Simulation summary

the sodium lead bismuth selenide NaPbBiSe3 in Pm was studied in HSE06, where its calculated bandgap energy equals 0.66 eV.